{"formula": "•Si≡N3 defect near the interface of Si₃N₄ on polar-face Al₀.₂₅Ga₀.₇₅N", "case": "1.0 Å into the amorphous Si3N4 from interface 2, the N face, (000-1), of Al0.25Ga0.75N against Si3N4, total charge 0, reaction: Si• + HF → Si-F + H", "xc": "HISS", "remark": "one path at one site in one model; the released atom ends up bonded, not free; the start is hardly a minimum; not checked against measurements", "energy of the initial state relative to the neutral dangling bond alone and HF in the gas [eV]": -0.38}
{"formula": "a Ge dangling bond (backed by two Si and one Ge) near the interface of SiO2 on relaxed Si0.25Ge0.75(001)", "case": "1.4 Å into the Si0.25Ge0.75 from interface 1, total charge 0, reaction: Ge• + HF → Ge-F + H", "xc": "LC-ωPBE", "remark": "one path at one site in one model; the released atom ends up bonded, not free; not checked against measurements", "energy of the initial state relative to the neutral dangling bond alone and HF in the gas [eV]": -0.11, "energy of the transition state relative to the neutral dangling bond alone and HF in the gas [eV]": 1.74, "reaction energy from separated reactants to separated products [eV]": 1.17}
{"formula": "a Si dangling bond (backed by two Si and one O) near the interface of SiO2 on Si0.75Ge0.25(001) strained to Si", "case": "0.7 Å into the Si0.75Ge0.25 from interface 2, total charge 0, reaction: Si• + HF → Si-F + H", "xc": "HISS", "remark": "one path at one site in one model; the released atom ends up bonded, not free; not checked against measurements", "energy of the initial state relative to the neutral dangling bond alone and HF in the gas [eV]": 0.44, "energy of the transition state relative to the neutral dangling bond alone and HF in the gas [eV]": 1.45, "energy of the final state relative to the neutral dangling bond alone and HF in the gas [eV]": -0.30, "reaction energy from separated reactants to separated products [eV]": 0.21}
{"formula": "a Si dangling bond (backed by three C) near the interface of SiO2 on the polar faces of 4H-SiC", "case": "0.8 Å into the 4H-SiC from interface 1, the Si face, (0001), of 4H-SiC against SiO2, total charge 0, reaction: Si• + HF → Si-F + H", "xc": "HISS", "remark": "one path at one site in one model; the released atom ends up bonded, not free; not checked against measurements", "energy of the initial state relative to the neutral dangling bond alone and HF in the gas [eV]": -0.29, "energy of the final state relative to the neutral dangling bond alone and HF in the gas [eV]": -2.19, "reaction energy from separated reactants to separated products [eV]": -0.07}
{"formula": "•Si≡N3 defect near the interface of Si₃N₄ on polar-face GaN", "case": "5.1 Å into the amorphous Si3N4 from interface 2, the N face, (000-1), of GaN against Si3N4, total charge 0, reaction: Si• + HF → Si-F + H", "xc": "RPBE", "remark": "one path at one site in one model; the start was held apart, and is no minimum; the path dips below its start; not checked against measurements", "energy of the initial state relative to the neutral dangling bond alone and HF in the gas [eV]": 0.26}
{"formula": "Si dangling bond back-bonded to two Si and one O near the HfO₂/Si(001) interface", "case": "0.4 Å into the Si from interface 1, the upper (001) face of Si against HfO2, total charge 0, reaction: Si• + HF → Si-F + H", "xc": "r2SCAN", "remark": "one path at one site in one model; the released atom ends up bonded, not free; an end point may not be fully relaxed; the reactants have a lower arrangement; not checked against measurements", "energy of the initial state relative to the neutral dangling bond alone and HF in the gas [eV]": -0.06}
{"formula": "Si dangling bond back-bonded to three Si atoms near the Al₂O₃/Si(001) interface", "case": "0.5 Å into the Si from interface 2, the lower (001) face of Si against Al2O3, total charge 0, reaction: Si• + HF → Si-F + H", "xc": "HSE06", "remark": "one path at one site in one model; the released atom ends up bonded, not free; an end point may not be fully relaxed; the path dips below its start; not checked against measurements", "energy of the initial state relative to the neutral dangling bond alone and HF in the gas [eV]": -0.24}
{"formula": "•Ga≡N3 defect near the interface of SiO₂ on polar-face GaN", "case": "0.7 Å into the GaN from interface 1, the Ga face, (0001), of GaN against SiO2, total charge 0, reaction: among the atoms of Ga• + HF, a step that breaks N-Ga, Ga-F and O-H and forms Ga-H, Ga-F and Ga-O", "xc": "r2SCAN", "remark": "one path at one site in one model; not checked against measurements", "energy of the initial state relative to the neutral dangling bond alone and HF in the gas [eV]": -1.34, "energy of the final state relative to the neutral dangling bond alone and HF in the gas [eV]": -0.15, "reaction energy from separated reactants to separated products [eV]": 0.60}